formula  functional  remark  result
single Cs atom on free-standing monolayer 1H-MoSe$_{2}$ with a V_MoSe3 vacancy complex (one Mo and three neighbouring Se, cut from the upper face)  HSE06+rVV10 on r2SCAN+rVV10 geometries  not checked against measurements  E$_{a}$ for penetration of the sheet from above, from the landing site 3.66 eV; E$_{a}$ for penetration of the sheet from below, from the landing site 3.76 eV
one Cr atom on free-standing pristine graphene, at 2% biaxial tension  HSE06+rVV10 on r2SCAN+rVV10 geometries  not checked against measurements; assumes that the spin changes freely  trans-sheet penetration energy barrier measured from the as-landed position 8.33 eV
one Zn adatom on free-standing monolayer 1T-PtSe$_{2}$ with one Pt vacancy  HSE06+rVV10 on r2SCAN+rVV10 geometries  not checked against measurements; may not be converged; a trap on the path costs more to leave; from below, a trap on the path costs more to leave; the highest hop lies on one face, not in the crossing; leaving the opening costs more; this method shows no barrier at that structure  E$_{a}$ for penetration of the sheet from above, from the landing site -0.05 eV
one Ca adatom on free-standing graphene with an alternating N,O rim-substituted divacancy (4 substituted sites)  HSE06+rVV10 on r2SCAN+rVV10 geometries  not checked against measurements; leaving the opening costs more  trans-sheet penetration energy barrier measured from the as-landed position 1.64 eV
one Y atom on free-standing monolayer 1T-HfSe2 with two Se vacancies, one in each face and as close as they can be  RPBE on r2SCAN+rVV10 geometries  not checked against measurements; may not be converged; the empty opening is metastable  trans-sheet penetration energy barrier measured from the as-landed position 1.29 eV; E$_{b}$ for penetration through the sheet, from the most stable site 1.28 eV
one Cs atom on free-standing pristine monolayer 1T-PtS2  RPBE on r2SCAN+rVV10 geometries  not checked against measurements  trans-sheet penetration energy barrier measured from the as-landed position 7.96 eV
single Zr atom on free-standing ML 1T-PtSe$_{2}$ with a top-bottom Se vacancy pair at the shortest possible separation  RPBE on r2SCAN+rVV10 geometries  not checked against measurements; may not be converged; assumes that the spin changes freely; leaving the opening costs more  trans-sheet penetration energy barrier measured from the as-landed position 0.74 eV
single Pb atom on suspended single-layer GaSe with one V_Se in the top face  HSE06+rVV10 on r2SCAN+rVV10 geometries  not checked against measurements; from below, a trap on the path costs more to leave; assumes that the spin changes freely  E$_{a}$ for penetration of the sheet from above, from the landing site 2.55 eV; E$_{a}$ for penetration of the sheet from below, from the landing site 1.08 eV